Simulation summary

When the (110) surface plane of Ba<sub>2</sub>ZnN<sub>2</sub> (space group I4/mmm, #139) is calculated with r²SCAN, the valence band maximum below the vacuum level is 2.7 eV. We ran r2SCANh on Ag15InAl16Se24S8 (space group P1) and found that its heat of formation is -0.8 eV/atom. We ran r²SCAN on BiSbP6 (space group P213) and found that its magnetic moment per atom is 0.0 μB per atom. When Sc<sub>5</sub>Ir<sub>2</sub>O<sub>12</sub> (space group C2/m, #12) is calculated with PBE0, the theoretical band gap is 1.5 eV. We ran PBEsol on Ti<sub>5</sub>Ta<sub>4</sub>Sn<sub>4</sub>C<sub>6</sub> (space group P3m1, #156) and found that its magnetic moment per atom is 0.0 μB per atom. When Ta<sub>2</sub>Co<sub>2</sub>AlSb (space group I-42d, #122) is calculated with r2SCAN+rVV10, the density is 10.69 g/cm3, the energy above the convex hull of competing phases is 60 meV/atom and the atomisation energy per atom is 5.88 eV/atom. We ran r2SCAN+rVV10 on Mg2RhAgSb2 (space group P-42m) and found that its density is 6.77 g/cm3, its energy above the convex hull of competing phases is 81 meV/atom, its atomisation energy per atom is 3.41 eV/atom and its DOS at E<sub>F</sub> is 0.48 per eV per atom. We ran r²SCAN on Ta3Ru (space group Fm-3m) and found that its heat of formation is -0.2 eV/atom. We ran r²SCAN on Bi<sub>8</sub>Ge<sub>3</sub>O<sub>18</sub> (space group P1, #1) and found that its rigidity modulus is 40 GPa and its tensile modulus is 97 GPa. When CsBa<sub>7</sub>Hf<sub>8</sub>N<sub>16</sub> (space group Amm2, #38) is calculated with r²SCAN, the bulk modulus B<sub>0</sub> is 105 GPa. We ran r²SCAN on the (010) surface of InAl2N3 (space group Cmc21) and found that its surface energy γ is 2.0 J/m². We ran r2SCAN+U on Li<sub>4</sub>Co<sub>5</sub>Ge<sub>3</sub>O<sub>16</sub> (space group P2, #3) and found that its bulk modulus B<sub>0</sub> is 166 GPa.